Simulation summary

| compound | space group | functional | result | measured |
|---|---|---|---|---|
| Cs6BaO4 | P63mc | r2SCAN+rVV10 | mean Bader effective charge Q_B of Cs 0.74 e; mean Bader effective charge Q_B of Ba 1.37 e; mean Bader effective charge Q_B of O -1.46 e | - |
| TbZnPO | R-3m | r2SCAN meta-GGA | effective mass of electrons 0.84 mₑ | - |
| orthorhombic SrLaAuSe₃ | Cmcm, #63 | r2SCAN+rVV10 | average volume of strontium atoms by Bader partitioning 19.7 Å3; average volume of lanthanum atoms by Bader partitioning 21.1 Å3; average volume of gold atoms by Bader partitioning 24.3 Å3; average volume of selenium atoms by Bader partitioning 31.9 Å3 | - |
| rhombohedral Tl₃AsSe₃ | R3m, #160 | r2SCAN+rVV10 | pressure derivative of the band gap -186 meV/GPa; computed slope of E_g versus the natural logarithm of volume 4.64 eV; computed change in the smallest direct energy gap per unit volumetric strain 4.64 eV; incompressibility K 24.9 GPa | - |
| CaPdGa4 | Cmcm | r2SCAN meta-GGA | C_abs/V of a small sphere in water (400–700 nm) 14 μm²/μm³; C_abs/V of a small sphere in water (700–1350 nm) 3.4 μm²/μm³ | - |
| rhombohedral KSeH | R3m, #160 | r2SCAN+rVV10 | formation enthalpy -0.82 eV atom⁻¹ | KSeH (R-3m): formation enthalpy = -35.9 kcal/mol (298 K) |
| monoclinic Mg₂VPd₈ | C2/m, #12 | r2SCAN meta-GGA | density of states at the Fermi energy 0.55 per eV per atom | - |
| tetragonal Ta₄Cr | I4/m, #87 | r2SCAN meta-GGA | worst-axis ρ_0λ 10.2 ×10⁻¹⁶ Ω m² | - |
| monoclinic K₄OSe | P2₁/c, #14 | r2SCAN+rVV10 | shortest K–O distance 2.49 angstrom; shortest K–Se distance 3.12 angstrom | - |
| tetragonal Sc₂WRu₅Si₂ | P4/mbm, #127 | r2SCAN meta-GGA | occupation n_3d per Sc atom 1.7; DOS-weighted average of E − E_F over occupied Sc 3d states -2.69 eV; occupation n_5d per W atom 4.6; DOS-weighted average of E − E_F over occupied W 5d states -3.98 eV; occupation n_4d per Ru atom 7.5; DOS-weighted average of E − E_F over occupied Ru 4d states -3.27 eV | - |
| orthorhombic PdIrTe₃ | Cmc2₁, #36 | r2SCAN meta-GGA | occupation n_4d per Pd atom 9.3; DOS-weighted average of E − E_F over occupied Pd 4d states -3.22 eV; occupation n_5d per Ir atom 8.0; DOS-weighted average of E − E_F over occupied Ir 5d states -3.48 eV; occupation n_5s per Te atom 1.8; DOS-weighted average of E − E_F over occupied Te 5s states -12.36 eV | - |
| Fr2Rb3H5 | C2/m | r2SCAN+rVV10 | effective mass of electrons 0.49 mₑ | - |